Simulation summary

crystal	space group	theory	surface energy [J/m²]	work function Φ [eV]
Mg3Ag6In	P21/m	r2SCAN, for its lowest face	0.86	4.23
In2BiTe	R-3m	r2SCAN+rVV10, for its lowest face	0.39	4.35